DFT results

Compound; Space group; Case; Theory; Remark; Result; measured
orthorhombic Ca1 Se5 Sn4; Immm; neutral selenium-site vacancy (V_Se) (site 1 of 3), relative to the pure elements, supercell of 30 atoms; MACE-MPA-0 (machine-learned potential); -; energy of formation 2.1 eV; -
orthorhombic In1 P1 Rh2(100) slab; Pmmn; film 7.1 angstroms in thickness; HISS; doubtful; vacuum work function 4.8 eV; -
hexagonal Ag1 Gd1 Si1; P-62m; hafnium dopant on a gadolinium site (Hf_Gd), substituted fraction x = 1/9; HSEsol; -; "density of states N(E) averaged over approximately E_F ± 0.4 eV 0.164 states/eV per atom; spin polarization around the Fermi energy 27.79 %; M_tot per cell 56.65 Bohr magnetons; largest local spin magnetic moment μ_spin 7.109 Bohr magnetons"; -
SiO2; C2; C substituting for Si (site 1 of 4), 25% C; HSE; -; "theoretical max. energy gap near E_F 7.940 eV; theoretical electronic gap between occupied and empty levels 7.940 eV"; undoped SiO2 (hexagonal, P3121): band gap 8.9 eV (direct)
trigonal Al3 Pd1 Rh2 Zr3; P31m; manganese dopant on a rhodium site (Mn_Rh), substituted fraction x = 1/6; GGA-PBEsol; -; density of states N(E) averaged over approximately E_F ± 0.4 eV 0.556 states/eV per atom; -
monoclinic S1 Se1 Zr1; P2/m; freestanding sheet, N = 3 layers; HISS; -; "theoretical smallest direct gap 1.687 eV; reciprocal of the direction-averaged inverse hole effective mass 0.227 m_e"; -
PuO2; Fm-3m; N substituting for O, 1 in 16; r²SCAN; doubtful; spin polarization around the Fermi energy 100 %; -
Pb2Ti3O8; C2/m; (110) surface, 5.3 Å film; HISS; -; theoretical smallest direct gap 4.940 eV; -
orthorhombic As1 La2 Pd1(001) slab; Cmcm; film 8.7 angstroms in thickness; r²SCAN; -; vacuum work function 2.9 eV; -
trigonal In1 Ni8 Sc3; P3m1; -; DFT-LDA; -; density of states N(E) averaged over approximately E_F ± 0.4 eV 0.835 states/eV per atom; -
Mg4In3Ga2; C2/m; (110) surface, 8.0 Å film; vdW-DF-C09; doubtful: the cells may differ in a second way, such as a distortion that only some of them made, so their differences needn't come from the stated change; vacuum work function 3.8 eV; -
tetragonal Ga2 Y1 Zn2(100) slab; P4/nmm; film 4.1 angstroms in thickness; r²SCAN; -; surface energy γ 1.2 J/m^2; -
Ti3Al3Si2C4; P-3m1; -; v2-sregTM; -; density of states N(E) averaged over approximately E_F ± 0.4 eV 0.262 states/eV per atom; -
tetragonal Cr2 O6 Re1(001) slab; P42/mnm; film 9.0 angstroms in thickness; GGA-PBEsol; -; largest local spin magnetic moment μ_spin 2.166 Bohr magnetons; -
tetragonal Nb1 O5 W1; P4/nmm; -; r²SCAN; -; density of states N(E) averaged over approximately E_F ± 0.4 eV 0.286 states/eV per atom; -
rhombohedral Cu3 Nb1 S3 Se1; R3m; neutral niobium-site vacancy (V_Nb), relative to the pure elements, supercell of 32 atoms; DFT-LDA; doubtful: it includes the strain energy of another functional's geometry; energy of formation 6.4 eV; -
tetragonal C1 Hf2 N3 Nb2; P4/mmm; molybdenum dopant on a hafnium site (Mo_Hf) (next to 6 N), substituted fraction x = 1/8; HSE03; -; density of states N(E) averaged over approximately E_F ± 0.4 eV 0.300 states/eV per atom; -
SrSiO3; Pm-3m; Ir substituting for Si, 1 in 8; r²SCAN; -; "cell length a 3.699 Å; mean distance between the dopant and its 6 nearest neighbours 1.983 Å; ΔV_atom/V_atom 3.459 %"; -
hexagonal Be2 Hf1; P6/mmm; scandium dopant on a hafnium site (Sc_Hf), substituted fraction x = 1/12; GGA-PBEsol; -; substitutional energy 0.4 eV; -
tetragonal F6 K2 Na1 Sc1(100) slab; I4/m; film 11.9 angstroms in thickness; DFT-LDA; -; theoretical electronic band gap 4.8 eV; -
chromium(III) oxychloride; -; freestanding sheet; r²SCAN; -; largest local spin magnetic moment μ_spin 2.914 Bohr magnetons; -
tetragonal Mo2 Ni1 Rh1; P4/mmm; -; r²SCAN; -; "cell length a 2.685 Å; lattice parameter c 7.621 Å; calculated density 10.69 g/cm^3; average nearest-neighbor distance ⟨d_NN⟩ 2.650 Å; mean interatomic distance between nickel and its 12 nearest neighbouring atoms 2.654 Å"; -
tetragonal Ag4 Cu1(101) slab; P4/nmm; film 11.3 angstroms in thickness; r²SCAN; -; surface energy γ 1.1 J/m^2; -
alpha-Ga2O3; R-3c; (0001) surface, 6.7 Å film; HSE06@PBE; -; IP 8.2 eV; -